Simulation summary

At the DFT-r2SCAN level, the (001) surface of CaRu2GeN [Cmcm] shows a work function Φ of 3.27 eV.
According to DFT-r2SCAN, the (20-1) surface of Nd3Pt8Ga3 [C2/m] has a work function Φ of 4.37 eV.
According to DFT-r2SCAN, the cubic Ti$_2$NbPd(331) surface [Fm-3m, #225] has a work function Φ of 4.08 eV.
At the DFT-r2SCAN level, the (211) surface of La12Ni6Pb [Im-3] (no spin) shows a work function Φ of 2.71 eV.
According to DFT-r2SCAN, the orthorhombic Y$_3$Au(011) surface [Pnma, #62] has a work function Φ of 3.25 eV.
At the DFT-r2SCAN level, the orthorhombic TaFeGe(112) surface [Pnma, #62] shows a work function Φ of 4.53 eV.
According to DFT-r2SCAN, the beta-diniobium nitride(10-11) surface [P-31m, #162] has a work function Φ of 3.38 eV.
At the DFT-r2SCAN level, the orthorhombic Fe$_3$Co$_5$(221) surface [Cmmm, #65] shows a work function Φ of 4.87 eV.
At the DFT-r2SCAN level, the cubic LiPdH$_3$(100) surface [Pm-3m, #221] shows a work function Φ of 3.59 eV.
According to DFT-r2SCAN, the monoclinic Zr$_2$Mo$_2$C$_3$(001) surface [C2/m, #12] has a work function Φ of 4.00 eV.
According to DFT-r2SCAN, the monoclinic Fe$_{13}$Ge$_2$(10-1) surface [C2/m, #12] has a work function Φ of 4.17 eV.
According to DFT-r2SCAN, the (102) surface of NdTh5 [P4/mmm] has a work function Φ of 3.34 eV.